DFT results

vdW-DF-cx gives tetragonal KLaIrO<sub>4</sub> (I4mm) a heat of formation of -2.1 eV/atom. DFT (PBEsol) predicts that orthorhombic NbVO<sub>4</sub> (Pmn2<sub>1</sub>) (+1.5% uniaxial strain along [010]) has a longest Nb bond length in the first coordination shell of 2.168 Å and a mean transverse normal strain of -0.595 %. SCAN predicts that Cs2PtC2 (P-3m1) has a theoretical E<sub>g</sub> (direct) of 1.376 eV. DFT (PBEsol) gives HgMg3S2Se2 (P3m1) a bulk modulus B<sub>0</sub> of 53 GPa. PBE+D3(BJ) gives hexagonal Sb<sub>2</sub>Te (P-3m1) (+0.5% biaxial strain in the (0001) plane) (remark: doubtful) an electronic density of states near the Fermi level (within about 0.2 eV) of 0.081 states/eV per atom. LAK gives a 2D sheet of Sb<sub>2</sub>Ge<sub>3</sub>O<sub>9</sub> (+1.5% uniaxial strain in its plane, at right angles to a shortest lattice vector, other dimensions held) (remark: doubtful) an electron band mass of 5.98 m_e. PET-OMAD-S+D3(BJ) (machine-learned potential) predicts that GaAlB2N4 (Cm) (+2.4% biaxial strain in the (001) plane, other dimensions held) has a strain energy per atom of 16.65 meV atom⁻¹ and a half-trace of the in-plane stress tensor (compression negative) of 12.97 GPa. MACE-MPA-0 (machine-learned potential) predicts that orthorhombic MgZn<sub>2</sub>HgSe<sub>4</sub> (Pmm2) (remark: without LO-TO splitting) has an ω<sub>max</sub>(Γ) of 280 cm-1.